Calculated properties

[DFT-HSE06] monoclinic HfO2 [P21/c], interstitial N next to interstitial N (remark: N_i–N_i(+6) may not be converged): total magnetisation (charge state +6) = 0 μ_B